Within HSE06 hybrid DFT, the (101) facet of Ga₅YLa₄ [P4/mmm] (10.8 Å thin film) is found to have a calculated energy gap of 0.00 eV.